ωB97M-V//ωB97X-D3(BJ) run on gaseous WMe4, name: tetramethyltungsten (remark: not checked against measurements) finished: first vertical ionization energy = 6.89 eV, IP_ad = 6.60 eV, AEA = 0.14 eV, VDE (anion) = 0.75 eV